First-principles data

formula  space group  system  theory  surface formation energy [J/m^2]
V3N2  Pmn2_1, orthorhombic  (101) surface  PBEsol  2.68